r2SCAN+rVV10//rev-vdW-DF2 run on SiH2Cl2 adsorbed on Si-terminated C54-TiSi2(111) precovered with 4.4 CH3CH(CH3)O per nm², 1.36 nm² cell (remark: the search may have missed a lower arrangement of the layer; a rough estimate, and no saddle) finished: energy to press the molecule through the layer, relative to the gas = 1.14 eV
RPBE//rev-vdW-DF2 run on SiH₃CH₃ on the Si-terminated (101̄2) surface of TaSi₂ precovered with 7.9 Br/nm², 1.53 nm² surface supercell (remark: the layer has a lower arrangement that the search missed; may include a further rebuilding of the surface; a rough estimate, and no saddle; the path's top lies elsewhere) finished: energy to press the molecule through the layer, relative to the gas = 2.25 eV
rev-vdW-DF2 run on MoO₂Br₂ adsorbed at 6.5 CH₃ nm⁻² precoverage on the Si-terminated tetragonal MoSi₂(112) surface, 1.24 nm² surface supercell (remark: the layer has a lower arrangement that the search missed; may include a further rebuilding of the surface; a rough estimate, and no saddle; the path's top lies elsewhere) finished: energy to press the molecule through the layer, relative to the gas = 0.26 eV
rev-vdW-DF2 run on Si₃H₈ on the Si-terminated (101̄2) surface of NbSi₂ precovered with 9.1 Cl/nm², 1.53 nm² surface supercell (remark: the layer has a lower arrangement that the search missed; the search may have missed a lower arrangement of the layer; may include a further rebuilding of the surface; a rough estimate, and no saddle) finished: energy to press the molecule through the layer, relative to the gas = 1.25 eV